- Ba3Ti3O8 [No. 2]: r2SCAN+U shifted to the HSE06 gap zero-frequency electronic refractive index 2.58, electronic dielectric constant 6.67, index of refraction n for 589 nm light 2.34, birefringence in the long-wavelength limit 0.391, double refraction for 589 nm light 1.130, direct optical absorption onset E_onset at 1 μm⁻¹ 1.29 eV